DFT results

crystal & space group & case & method & remark & result \\
\hline
GaAl5PAs5 & R3 & neutral As vacancy (site 2 of 3), 24-atom cell, from the pure elements & PBEsol & - & formation energy 3.58 eV \\
TaIrGe & F-43m & Co substituting for Ir, 1 in 8 & LDA & doubtful: it includes the strain energy of another functional's geometry & ΔE_sub 0.25 eV \\
molybdenum tungsten aluminum oxide (Mo2WAl3O12) & No. 12 & - & r²SCAN & - & mean separation ⟨d⟩ between tungsten and its 6 closest neighbors 1.926 Å; mean separation ⟨d⟩ between molybdenum and its 6 closest neighbors 1.999 Å \\
Nb-Mo-Cr compound Nb6MoCr & No. 139 & (100) surface plane, 6.8 Å thin film & optPBE-vdW & - & D(E) averaged from about 0.2 eV below to about 0.2 eV above EF 1.200 states/eV per atom; spin polarisation near the Fermi level -1.34 %; largest local magnetic moment (spin contribution) 1.451 μ_B \\
Y-Ni-Ga compound Y3Ni8Ga & No. 8 & neutral vacant Y site (next to 3 Ga, 12 Ni and 1 Y), 36-site supercell, all Δμ = 0 relative to the elemental phases & PBEsol & - & formation energy 1.93 eV \\
Ca-Sc-Ag compound Ca2ScAg3 & No. 123 & - & PBEsol & - & compression modulus 54 GPa \\
rubidium barium tin selenide (Rb2BaSn2Se4) & No. 12 & (100) surface plane, 8.1 Å thin film & HSE12 & - & ionization potential 5.31 eV \\
W3SeO12 & No. 148 & - & r²SCAN & - & E_form -1.77 eV per atom \\
Co-Ir-Cu-Al compound Co2IrCu3Al3 & No. 42 & - & PBEsol & - & D(E) averaged from about 0.4 eV below to about 0.4 eV above EF 0.610 states/eV per atom; mixing enthalpy with respect to I4mm CoCuAl and I4mm IrCuAl 4.774 meV/atom \\
In5AlP5As & No. 8 & neutral Al-on-In antisite defect (site 5 of 5), 36-atom simulation cell & HSE06 & - & mean outward relaxation of the nearest neighbours around the defect -0.141 Å; greatest distance moved by any host atom 0.148 Å \\
Mn-Pd-Al compound MnPdAl2 & No. 123 & neutral Al-on-Mn antisite defect, 32-atom simulation cell & MGGAC & - & D(E) averaged from about 0.4 eV below to about 0.4 eV above EF 0.334 states/eV per atom; spin polarisation near the Fermi level -6.69 %; total spin magnetic moment of the cell 21.5 μ_B; largest local magnetic moment (spin contribution) 3.360 μ_B \\
calcium tin phosphide (Ca4SnP) & No. 123 & - & PBEsol & - & lowest optical-branch frequency at the BZ center (negative for an imaginary mode) 89.52 1/cm \\
cobalt chromium phosphide (CoCrP2) & No. 11 & (010) surface plane, 9.2 Å thin film & r²SCAN & - & magnetization M 0.40 μB per atom \\
Mg2Cd2Zn4Te5Se3 & Pm & - & PBEsol & - & direction-averaged hole mass mh (harmonic mean) 0.249 mₑ; mixing enthalpy with respect to R3m MgCdZn2Te4 and R3m MgCdZn2Se4 9.897 meV/atom \\
LiCu3AgZn4 & Imm2 & - & r2SCAN+SOC & - & volume per atom 13.2 Å³/atom \\
lithium bismuth oxide (Li3BiO4) & No. 13 & neutral vacant O site (5-fold site), 32-site supercell, all Δμ = 0 relative to the elemental phases & LDA & doubtful: it includes the strain energy of another functional's geometry & formation energy 2.66 eV \\
Ti4CoAg & P4/mmm & (110) surface, 8.3 Å film & HSE06 & doubtful: it includes the strain energy of another functional's geometry & E_surf 1.86 J/m^2 \\
calcium manganese iodide (Ca2MnI6) & - & Cu incorporated on the Mn sublattice in a sheet, substituted fraction x = 1/4 & LDA & - & E_vac − EF 6.25 eV \\
La6P5S & No. 12 & (010) surface plane, 12.6 Å thin film & HSE06 & - & D(E) averaged from about 0.2 eV below to about 0.2 eV above EF 0.229 states/eV per atom \\
Sr-Mg-Rh compound SrMg2Rh & No. 160 & (11-20) surface plane, 11.5 Å thin film & PBEsol & - & D(E) averaged from about 0.2 eV below to about 0.2 eV above EF 0.553 states/eV per atom \\
Y-Rh-Zn compound Y2Rh2Zn & No. 71 & (010) surface plane, 11.6 Å thin film & MACE-MPA-0 (machine-learned potential) & - & E_surf 1.34 J/m^2 \\
CdZn2Se3 & - & sheet & EV93 & - & calculated largest gap near EF 2.418 eV; calculated ε(lowest unoccupied) − ε(highest occupied) 2.418 eV \\
Cu-Al compound Cu8Al & - & slab model of the (100) surface, ~8 Å thick ({110} of the parent cubic lattice), outermost Cu replaced by Ag & HSEsol & - & E_vac − EF 4.20 eV \\
magnesium indium arsenide (MgIn2As2) & No. 194 & - & PBEsol & - & E_form -0.26 eV per atom \\
Ni2Zn2Ge & P-3m1 & (10-10) surface, 6.8 Å film & HSE06 & - & E_vac − EF 4.32 eV \\
Pd5Te & Cmmm & neutral Te vacancy, 36-atom cell & HISS & - & D(E) averaged from about 0.4 eV below to about 0.4 eV above EF 0.507 states/eV per atom \\
Cr5Ge3C & No. 193 & - & PBEsol & - & compression modulus 202 GPa \\
hafnium zirconium niobium nitride (Hf2ZrNbN4) & No. 187 & (11-20) surface plane, 4.6 Å thin film & HSE06 & - & E_vac − EF 3.84 eV \\
Tl2ReCl2Br4 & C2/m & (001) surface, 11.8 Å film & SCAN+rVV10 & not the ground state & ionization potential 6.15 eV \\
lutetium cobalt hydride (LuCoH3) & No. 63 & - & MACE-MPA-0 (machine-learned potential) & - & lowest optical-branch frequency at the BZ center (negative for an imaginary mode) 84.51 1/cm \\
Ba2GeTe5 & No. 8 & neutral vacant Te site (site 2 of 4), 32-atom simulation cell & HSE06 & - & D(E) averaged from about 0.4 eV below to about 0.4 eV above EF 0.077 states/eV per atom \\
AuAsO4 & No. 82 & (100) surface plane, 9.0 Å thin film & PBEsol & - & conduction band minimum below the vacuum level 6.15 eV \\